Relaxed structures from a DFT study of Mg on Ga's site at the As core of the Frank partial of vacancy type in GaAs (F-43m)

They can include metastable forms and reference structures, such as a clean host or a free molecule. Learned potentials proposed many of the starting structures, and made any amorphous part.

The defect in the dipole's cell (As308Ga307Mg, charge -1), relaxed in r2SCAN:
616
Lattice="21.3215 -21.2769 -1.8854 20.0624 21.2769 1.9412 0 0 16.0337" pbc="T T T"
Ga 10.299 -3.625 -0.055
As 23.97 -11.875 0.05
Ga 26.286 -11.031 0.031
As 26.29 -8.574 0.034
Ga 28.538 -7.61 0.01
As 33.068 -7.452 0.035
Ga 7.867 -6.612 0.045
As 28.512 -5.202 0.025
Ga 24.009 -4.54 0.04
As 7.917 -4.151 0.037
Ga 30.556 -3.878 0.037
Ga 3.359 -2.952 0.031
As 24.104 -2.107 0.037
Ga 29.544 -1.696 0.039
Ga 26.366 -1.222 0.023
As 3.511 -0.469 0.043
As 19.107 -18.345 0.091
Ga 21.498 -17.584 0.093
As 21.585 -15.119 0.072
Ga 23.945 -14.341 0.059
Ga 16.947 -14.103 0.076
As 17.002 -11.638 0.069
Ga 19.348 -10.95 0.064
Ga 12.431 -10.405 0.077
As 19.38 -8.5 0.06
As 12.447 -7.954 0.088
Ga 21.701 -7.754 0.051
Ga 14.814 -7.391 0.056
Ga 35.273 -6.262 0.053
As 21.71 -5.308 0.05
As 14.849 -4.962 0.056
Ga 17.192 -4.329 0.062
As 35.279 -3.735 0.051
Ga 37.639 -2.853 0.056
As 17.252 -1.911 0.083
Ga 19.562 -1.174 0.065
Ga 12.711 -0.648 0.057
As 37.709 -0.356 0.05
As 12.595 1.706 0.831
Ga 9.461 7.59 1.804
As 14.092 7.652 1.923
As 9.528 10.046 1.882
Ga 11.684 11.337 1.915
Ga 29.684 -10.612 2.023
As 29.759 -8.15 2.036
Ga 25.15 -7.761 2.041
Ga 31.893 -6.782 2.044
As 25.152 -5.31 2.041
Ga 27.411 -4.383 2.029
As 31.889 -4.272 2.043
As 4.5 -3.845 2.035
Ga 34.055 -2.935 2.048
As 27.73 -1.952 2.032
Ga 22.996 -1.246 2.045
As 34.065 -0.306 2.041
Ga 31.875 0.994 2.032
As 22.988 1.181 2.044
Ga 25.295 1.956 2.033
As 4.984 2.812 2.011
As 32.156 3.477 2.023
Ga 7.383 3.669 2.016
Ga 34.542 4.03 2.024
As 25.3 4.362 2.023
As 18.536 4.522 2.042
Ga 27.645 4.929 2.021
Ga 20.822 5.303 2.025
As 7.342 6.233 1.962
As 34.652 6.517 2.013
As 27.724 7.361 2.006
As 20.844 7.742 1.993
Ga 30.102 7.866 2.008
Ga 23.158 8.482 1.997
Ga 16.335 8.581 1.962
As 30.124 10.321 2
As 23.187 10.924 1.983
As 16.306 11.024 1.95
Ga 25.527 11.61 1.989
Ga 18.61 11.865 1.965
As 25.565 14.054 1.978
As 18.635 14.321 1.956
Ga 20.976 15.105 1.966
As 21.046 17.564 1.959
As 22.682 -18.408 2.103
Ga 17.939 -17.493 2.094
As 25.117 -15.146 2.071
As 18.064 -15.014 2.08
Ga 20.426 -14.28 2.077
Ga 27.448 -14.261 2.052
As 20.48 -11.816 2.067
As 27.466 -11.764 2.051
As 13.548 -11.339 2.07
Ga 22.817 -11.046 2.056
Ga 15.9 -10.717 2.072
As 22.842 -8.587 2.052
As 15.924 -8.268 2.071
As 8.957 -7.565 2.053
Ga 18.27 -7.623 2.065
Ga 11.308 -6.963 2.062
As 18.296 -5.186 2.067
As 11.326 -4.487 2.061
Ga 20.609 -4.453 2.057
Ga 13.733 -4.118 2.064
Ga 6.883 -3.149 2.059
As 20.692 -2.017 2.059
As 13.712 -1.725 2.066
Ga 16.082 -1.079 2.075
As 7.133 -0.675 2.078
Ga 4.825 0.292 2.053
Ga 38.954 0.452 2.051
As 16.253 1.313 2.086
Ga 18.517 2.091 2.059
Ga 13.986 5.256 2.126
As 11.566 4.754 2.522
As 12.735 1.494 3.36
As 10.851 6.887 3.663
Ga 12.897 8.278 3.905
As 12.891 10.712 3.925
As 15.147 14.249 3.945
As 17.502 17.597 3.949
As 19.97 20.876 3.949
As 12.45 -7.941 4.042
Ga 28.512 -7.576 4.032
As 33.074 -7.469 4.045
As 28.498 -5.178 4.042
Ga 24.012 -4.541 4.047
Ga 30.555 -3.876 4.044
Ga 3.353 -2.96 4.028
As 24.106 -2.107 4.05
Ga 29.543 -1.694 4.022
Ga 26.369 -1.226 4.045
As 3.478 -0.476 4.014
Ga 1.153 0.394 4.005
As 30.534 0.502 4.041
Ga 35.359 0.514 4.037
As 26.399 1.154 4.046
Ga 21.857 2.019 4.048
Ga 15.027 2.106 4.018
As 8.54 2.607 4.039
As 35.617 3.046 4.032
Ga 3.76 3.647 3.99
As 28.736 4.119 4.044
As 21.913 4.453 4.037
Ga 31.123 4.481 4.039
Ga 24.219 5.194 4.043
Ga 17.427 5.342 4.045
As 31.211 6.938 4.018
Ga 33.576 7.48 4.02
As 24.271 7.623 4.001
As 17.436 7.776 3.986
Ga 26.61 8.278 3.988
Ga 19.731 8.584 3.998
As 26.641 10.71 3.987
As 19.745 11.031 3.976
Ga 29.015 11.255 3.999
Ga 15.13 11.77 3.953
Ga 22.071 11.795 3.983
As 22.116 14.249 3.973
Ga 24.469 14.967 3.983
Ga 17.465 15.128 3.957
Ga 19.873 18.399 3.958
As 19.107 -18.345 4.102
Ga 21.497 -17.586 4.107
As 21.58 -15.121 4.086
Ga 23.937 -14.344 4.077
Ga 16.945 -14.108 4.081
As 23.96 -11.877 4.065
As 17.002 -11.644 4.073
Ga 19.348 -10.952 4.071
Ga 26.27 -11.027 4.054
Ga 12.437 -10.392 4.059
As 26.279 -8.569 4.051
As 19.382 -8.502 4.067
Ga 21.704 -7.756 4.058
Ga 14.814 -7.372 4.082
Ga 7.86 -6.639 4.063
Ga 35.274 -6.265 4.059
As 21.713 -5.31 4.058
As 14.841 -4.937 4.09
Ga 17.189 -4.325 4.073
As 7.899 -4.175 4.069
As 35.279 -3.737 4.05
Ga 37.638 -2.852 4.063
As 17.249 -1.907 4.061
Ga 19.559 -1.167 4.052
Ga 12.692 -0.788 4.122
As 37.708 -0.355 4.053
As 19.559 1.264 4.089
As 15.167 4.5 4.084
Ga 10.266 -3.641 4.169
Ga 8.184 0.09 4.165
Ga 11.015 3.089 4.232
As 10.333 -1.221 4.814
Ga 28.613 1.83 4.802
Ga 9.559 7.323 5.789
As 9.597 9.877 5.835
As 7.345 6.15 5.903
As 13.993 7.521 5.939
Ga 11.684 11.309 5.927
As 27.487 -11.801 6.039
Ga 29.715 -10.667 5.959
As 29.773 -8.187 6.006
Ga 31.891 -6.782 6.04
Ga 27.408 -4.371 6.048
As 31.889 -4.268 6.048
As 4.469 -3.851 6.043
As 27.749 -1.944 6.046
As 34.124 -0.337 6.049
Ga 4.657 0.332 6.038
Ga 31.934 0.874 6.042
As 22.943 1.17 6.049
Ga 25.221 1.916 6.039
As 4.952 2.817 6.002
As 32.153 3.413 6.031
Ga 7.38 3.594 6.014
Ga 34.527 4.021 6.035
As 25.342 4.344 6.028
Ga 27.671 5.064 6.026
Ga 20.805 5.292 6.042
As 34.65 6.508 6.026
As 27.71 7.46 6.013
As 20.856 7.734 5.999
Ga 30.106 7.886 6.015
Ga 16.247 8.512 5.981
Ga 23.167 8.482 6.004
As 30.132 10.337 6.006
As 23.187 10.922 5.99
As 16.281 10.977 5.963
Ga 25.532 11.586 5.997
Ga 18.589 11.842 5.976
As 25.562 14.036 5.99
As 18.625 14.304 5.965
Ga 20.968 15.095 5.973
As 21.04 17.556 5.965
As 22.692 -18.408 6.117
Ga 17.936 -17.492 6.103
As 25.137 -15.151 6.077
As 18.059 -15.012 6.09
Ga 20.419 -14.279 6.087
Ga 27.496 -14.312 6.051
As 20.477 -11.814 6.076
As 13.539 -11.319 6.075
Ga 22.811 -11.043 6.068
Ga 15.899 -10.732 6.077
As 22.84 -8.583 6.063
As 15.927 -8.288 6.073
Ga 25.145 -7.751 6.053
As 8.975 -7.579 6.063
Ga 18.27 -7.629 6.072
Ga 11.359 -7.093 6.073
As 25.151 -5.302 6.053
As 18.294 -5.195 6.072
As 11.411 -4.666 6.076
Ga 20.605 -4.46 6.062
Ga 13.744 -4.011 6.094
Ga 6.84 -3.171 6.07
Ga 34.07 -2.951 6.055
As 20.665 -2.026 6.062
As 13.85 -1.566 6.129
Ga 22.974 -1.257 6.052
Ga 16.2 -1.034 6.079
As 6.914 -0.641 6.128
Ga 38.954 0.45 6.063
As 16.049 1.369 6.128
Ga 18.381 2.107 6.076
As 18.506 4.534 6.069
Ga 13.892 5.07 6.069
As 12.102 3.428 6.37
As 10.379 -1.192 7.342
Ga 28.613 1.832 7.275
As 10.705 6.855 7.846
Ga 12.828 8.196 7.936
As 12.874 10.66 7.936
Ga 26.284 -11.03 8.041
As 26.288 -8.573 8.047
Ga 28.536 -7.608 8.023
As 28.511 -5.2 8.04
Ga 10.281 -3.622 7.981
Ga 26.367 -1.22 8.039
Ga 8.33 0.202 7.984
Ga 1.155 0.395 8.04
As 30.532 0.503 8.041
As 26.399 1.159 8.034
As 19.566 1.258 8.049
As 35.616 3.043 8.039
Ga 3.775 3.647 8.009
As 28.735 4.126 8.013
As 21.922 4.451 8.04
Ga 31.124 4.482 8.02
Ga 24.225 5.193 8.015
As 31.211 6.939 8.018
Ga 33.572 7.494 8.023
As 24.269 7.622 8.013
As 17.446 7.777 7.982
Ga 26.609 8.274 8.034
Ga 19.739 8.582 7.992
As 26.639 10.706 8.013
As 19.748 11.03 7.981
Ga 29.012 11.246 8.011
Ga 15.108 11.754 7.958
Ga 22.072 11.793 7.991
As 15.14 14.241 7.953
As 22.111 14.246 7.981
Ga 24.462 14.959 7.988
Ga 17.461 15.125 7.965
As 17.502 17.597 7.957
Ga 19.876 18.4 7.967
As 19.982 20.879 7.963
As 19.105 -18.344 8.109
Ga 21.496 -17.582 8.114
As 21.582 -15.118 8.089
Ga 23.941 -14.341 8.078
Ga 16.947 -14.104 8.094
As 23.968 -11.875 8.066
As 17.003 -11.639 8.085
Ga 19.348 -10.951 8.081
Ga 12.432 -10.406 8.091
As 19.381 -8.501 8.076
As 12.449 -7.954 8.1
Ga 21.702 -7.754 8.068
As 33.069 -7.456 8.05
Ga 14.817 -7.392 8.071
Ga 7.868 -6.642 8.062
Ga 35.272 -6.264 8.069
As 21.711 -5.309 8.066
As 14.851 -4.961 8.07
Ga 24.009 -4.538 8.057
Ga 17.194 -4.329 8.077
As 7.917 -4.176 8.054
Ga 30.556 -3.878 8.053
As 35.278 -3.737 8.068
Ga 3.356 -2.957 8.05
Ga 37.636 -2.853 8.073
As 24.106 -2.105 8.052
As 17.249 -1.91 8.095
Ga 29.544 -1.695 8.053
Ga 19.561 -1.173 8.078
Ga 12.699 -0.598 8.105
As 3.489 -0.472 8.067
As 37.702 -0.357 8.067
Ga 35.356 0.512 8.062
Ga 21.862 2.017 8.054
As 8.582 2.82 8.052
As 15.106 4.519 8.116
Ga 17.382 5.346 8.078
Ga 14.95 2.115 8.231
Ga 10.73 4.339 8.159
As 12.598 1.733 8.896
Ga 9.471 7.564 9.805
As 14.091 7.652 9.942
As 9.533 10.026 9.893
Ga 11.684 11.331 9.929
Ga 27.452 -14.267 10.043
Ga 29.683 -10.613 10.027
As 29.759 -8.151 10.046
Ga 27.41 -4.382 10.045
As 27.73 -1.951 10.048
As 7.178 -0.655 10.05
Ga 4.814 0.308 10.045
Ga 31.874 0.994 10.05
Ga 25.296 1.956 10.05
As 4.972 2.813 10.032
As 32.156 3.477 10.04
Ga 34.541 4.03 10.041
As 25.3 4.362 10.04
Ga 27.645 4.929 10.038
Ga 20.823 5.304 10.042
As 7.358 6.184 9.96
As 34.652 6.515 10.029
As 27.725 7.361 10.022
As 20.844 7.743 10.009
Ga 30.104 7.863 10.025
Ga 23.158 8.481 10.014
Ga 16.335 8.581 9.98
As 30.126 10.318 10.016
As 23.187 10.924 9.999
As 16.306 11.024 9.967
Ga 25.527 11.606 10.006
Ga 18.611 11.865 9.981
As 25.564 14.052 9.996
As 18.636 14.321 9.973
Ga 20.977 15.104 9.984
As 21.044 17.563 9.977
As 22.684 -18.409 10.122
Ga 17.938 -17.493 10.112
As 25.119 -15.149 10.084
As 18.063 -15.014 10.098
Ga 20.426 -14.28 10.096
As 20.48 -11.816 10.084
As 27.467 -11.769 10.051
As 13.55 -11.342 10.084
Ga 22.817 -11.046 10.073
Ga 15.901 -10.719 10.088
As 22.842 -8.587 10.069
As 15.926 -8.27 10.086
Ga 25.15 -7.761 10.056
As 8.962 -7.573 10.072
Ga 18.272 -7.624 10.08
Ga 11.312 -6.97 10.075
Ga 31.892 -6.782 10.057
As 25.152 -5.31 10.057
As 18.299 -5.188 10.081
As 11.331 -4.492 10.078
Ga 20.611 -4.454 10.072
As 31.888 -4.272 10.058
Ga 13.737 -4.119 10.076
As 4.508 -3.835 10.053
Ga 6.902 -3.169 10.059
Ga 34.054 -2.935 10.065
As 20.697 -2.018 10.069
As 13.716 -1.724 10.078
Ga 22.999 -1.246 10.059
Ga 16.089 -1.078 10.088
As 34.063 -0.306 10.059
Ga 38.944 0.453 10.068
As 22.989 1.181 10.059
As 16.256 1.315 10.106
Ga 18.521 2.092 10.076
Ga 7.384 3.596 10.054
As 18.536 4.523 10.059
Ga 13.988 5.257 10.145
As 11.567 4.736 10.558
As 12.744 1.491 11.412
As 10.848 6.881 11.682
Ga 12.896 8.276 11.924
As 12.89 10.711 11.941
Ga 28.513 -7.577 12.045
Ga 29.543 -1.695 12.036
As 3.479 -0.477 12.012
Ga 1.153 0.394 12.009
Ga 15.039 2.108 12.044
As 35.617 3.046 12.05
Ga 3.763 3.644 12.026
As 31.211 6.937 12.036
Ga 33.576 7.478 12.035
As 24.271 7.623 12.018
As 17.438 7.778 12.004
Ga 26.61 8.277 12.005
Ga 19.733 8.586 12.015
As 26.642 10.709 12.004
As 19.748 11.034 11.992
Ga 29.017 11.248 12.017
Ga 15.129 11.769 11.97
Ga 22.074 11.798 12.001
As 15.146 14.248 11.961
As 22.121 14.254 11.991
Ga 24.476 14.97 12.003
Ga 17.465 15.128 11.974
As 17.5 17.597 11.966
Ga 19.87 18.398 11.976
As 19.956 20.875 11.965
As 19.108 -18.345 12.12
Ga 21.499 -17.588 12.126
As 21.583 -15.122 12.103
Ga 23.942 -14.345 12.094
Ga 16.945 -14.108 12.099
As 23.962 -11.878 12.08
As 17.002 -11.643 12.091
Ga 19.349 -10.952 12.088
Ga 26.273 -11.031 12.061
Ga 12.439 -10.399 12.072
As 26.281 -8.572 12.063
As 19.382 -8.501 12.084
As 12.454 -7.95 12.053
Ga 21.704 -7.756 12.075
As 33.073 -7.465 12.06
Ga 14.816 -7.375 12.095
Ga 7.862 -6.639 12.077
Ga 35.274 -6.264 12.075
As 21.714 -5.31 12.075
As 28.498 -5.179 12.057
As 14.846 -4.941 12.101
Ga 24.013 -4.542 12.064
Ga 17.193 -4.328 12.086
As 7.906 -4.176 12.083
Ga 30.554 -3.877 12.06
As 35.279 -3.736 12.067
Ga 3.355 -2.961 12.05
Ga 37.637 -2.851 12.081
As 24.106 -2.109 12.067
As 17.264 -1.91 12.066
Ga 19.57 -1.167 12.063
Ga 26.369 -1.227 12.063
Ga 12.713 -0.807 12.138
As 37.706 -0.355 12.073
As 30.534 0.502 12.059
Ga 35.359 0.514 12.055
As 26.398 1.153 12.063
As 19.564 1.264 12.104
Ga 21.86 2.02 12.064
As 8.549 2.6 12.086
As 28.735 4.118 12.061
As 15.169 4.502 12.104
As 21.914 4.454 12.053
Ga 31.123 4.48 12.056
Ga 24.219 5.194 12.06
Ga 17.429 5.344 12.061
Ga 10.278 -3.659 12.186
Ga 8.226 0.076 12.195
Ga 11.022 3.087 12.286
As 10.376 -1.256 12.826
Ga 28.612 1.829 12.819
Ga 9.547 7.347 13.797
As 9.593 9.893 13.846
As 7.333 6.187 13.905
Ga 11.683 11.315 13.942
Ga 29.714 -10.659 13.976
As 29.772 -8.181 14.023
Ga 4.692 0.303 14.022
As 4.971 2.807 14.021
As 32.153 3.413 14.049
As 25.341 4.343 14.045
Ga 27.67 5.063 14.043
As 34.65 6.508 14.043
As 13.995 7.526 13.958
As 27.709 7.459 14.03
As 20.856 7.734 14.015
Ga 30.106 7.885 14.034
Ga 16.249 8.515 13.998
Ga 23.167 8.482 14.02
As 30.132 10.336 14.026
As 23.187 10.922 14.007
As 16.282 10.979 13.98
Ga 25.532 11.586 14.014
Ga 18.59 11.843 13.992
As 25.563 14.036 14.009
As 18.625 14.305 13.981
Ga 20.968 15.095 13.99
As 21.041 17.557 13.98
As 22.697 -18.41 14.132
Ga 17.937 -17.492 14.119
As 25.14 -15.155 14.093
As 18.061 -15.012 14.107
Ga 20.422 -14.279 14.103
Ga 27.491 -14.295 14.068
As 20.478 -11.814 14.094
As 27.484 -11.789 14.055
As 13.538 -11.318 14.093
Ga 22.813 -11.043 14.084
Ga 15.898 -10.731 14.094
As 22.841 -8.583 14.08
As 15.926 -8.287 14.09
Ga 25.148 -7.756 14.069
As 8.972 -7.574 14.083
Ga 18.268 -7.628 14.089
Ga 11.362 -7.109 14.084
Ga 31.89 -6.78 14.057
As 25.152 -5.306 14.07
As 18.293 -5.194 14.089
As 11.421 -4.696 14.086
Ga 20.605 -4.459 14.079
Ga 27.409 -4.374 14.065
As 31.888 -4.266 14.065
Ga 13.748 -4.019 14.105
As 4.468 -3.86 14.06
Ga 6.831 -3.151 14.069
Ga 34.07 -2.951 14.073
As 20.664 -2.025 14.08
As 27.748 -1.946 14.064
As 13.894 -1.582 14.131
Ga 22.973 -1.258 14.069
Ga 16.227 -1.039 14.086
As 6.916 -0.669 14.106
As 34.125 -0.336 14.067
Ga 38.962 0.45 14.079
Ga 31.934 0.873 14.06
As 22.943 1.169 14.066
As 16.062 1.364 14.145
Ga 25.221 1.915 14.057
Ga 18.388 2.109 14.093
Ga 7.389 3.652 14.05
Ga 34.527 4.021 14.052
As 18.507 4.535 14.086
Ga 13.898 5.075 14.09
Ga 20.806 5.293 14.058
As 12.091 3.468 14.423
As 10.429 -1.24 15.337
Ga 28.612 1.831 15.292
As 10.694 6.92 15.863
Mg 8.408 0.322 16.029
Ga 3.783 3.638 16.023
As 28.734 4.126 16.031
Ga 31.124 4.482 16.037
Ga 24.224 5.193 16.032
As 31.211 6.939 16.036
Ga 33.572 7.495 16.041
As 24.268 7.622 16.03
As 17.445 7.776 15.999
Ga 12.834 8.212 15.953
Ga 19.738 8.581 16.009
As 12.874 10.671 15.953
As 26.637 10.705 16.03
As 19.746 11.029 15.998
Ga 29.009 11.252 16.029
Ga 15.11 11.758 15.975
Ga 22.07 11.791 16.008
As 15.141 14.244 15.969
As 22.107 14.243 15.998
Ga 24.457 14.957 16.006
Ga 17.462 15.127 15.981
As 17.503 17.599 15.973
Ga 19.879 18.402 15.983
As 19.993 20.879 15.977
Ga 1.177 0.39 16.053
As 30.532 0.503 16.058
Ga 35.36 0.513 16.079
As 26.398 1.158 16.052
As 19.568 1.258 16.068
Ga 21.862 2.017 16.072
As 8.629 2.998 16.074
As 35.617 3.044 16.056
As 15.109 4.513 16.134
As 21.921 4.451 16.057
Ga 17.381 5.345 16.096
Ga 26.608 8.275 16.051
Ga 14.946 2.106 16.241
Ga 10.688 4.447 16.16
